{"formula": "ScAu8Ag2", "sg": "C2/m", "case": "(100) surface, 21.4 Å film", "xc": "r2SCAN+D3(BJ)", "surface energy [J/m2]": 1.46}